Calculated properties

wurtzite GaN (P63mc), Sn on Ga's site next to interstitial N, charge 0, C1 but nearly Cs symmetry, local vibrational mode: the 4th highest of 4, in a phonon gap; r2SCAN (remark: its lab check passed, but had no case like this); ν_harm(¹⁵N) − ν_harm(¹⁴N) for isotopic substitution of the defect N: -4.7 cm-1; change in harmonic vibrational wavenumber when one ¹⁴N lying 1.57 Å from the defect's nitrogen is replaced by ¹⁵N: -4.4 cm-1
4H-CSi, Be_Si-F_i pair, 4H polytype, charge -1, C1 symmetry, local vibrational mode: the highest of 5, mainly a stretch of C-F; r2SCAN (remark: may lie within the host's longitudinal optical band); ¹²C→¹³C isotope shift of the harmonic frequency for one C atom 1.45 Å from the defect's F: -8.4 cm-1